First-principles data

Task: estimate the DFT-r2SCAN result for F on O's site in amorphous InGaZnO4 (at an O site originally bonded to Ga at 1.92 Å, Zn at 1.94 Å, Zn at 1.99 Å, Zn at 2.06 Å) (remark: a learned potential made the glass; not checked against measurements; one site in one model).
Answer: reaction energy of filling the O vacancy (negative if favourable) (from ½F2, charge 0 when empty and +1 when filled, Fermi level at the conduction band minimum) -4.66 eV and reaction energy of filling the O vacancy (negative if favourable) (from ½F2, charge +2 when empty and +1 when filled, Fermi level at the conduction band minimum) -4.78 eV

Task: estimate the r²SCAN+rVV10 result for the ligand transfer F* + Hhfac → hfac* + HF, which hands hfac to a top Si atom (originally bonded to 3 O and 1 F) on amorphous SiO2 surface with an F coverage of 4.1 nm⁻² (1.45 nm² cell) (remark: one patch of a glass that a learned potential made).
Answer: length of the new O-Si bond in the product 1.64 Å

Task: estimate the r²SCAN-D4/SMD//B3LYP-D4 with no outer waters and a literature proton hydration energy result for the ionization of [VOF3(H2O)2] in water to its conjugate base [VOF3(OH)(H2O)]⁻ and H⁺ (remark: the same calculation in ωB97M-V/SMD missed its lab check; the method's mean absolute error on like measurements is 4.0 log units).
Answer: pKa at 25 °C -0.1

Q: What does r²SCAN+rVV10 give for an isolated Rh adatom on Rh(111) with 0.25 ML of Ge substituted into the surface layer (remark: not checked against measurements; the slab's magnetism may be an artefact; the added element's arrangement is assumed)?
A: The hopping diffusion barrier in the easiest direction is 0.616 eV and the barrier for exchange with a surface atom is 1.039 eV.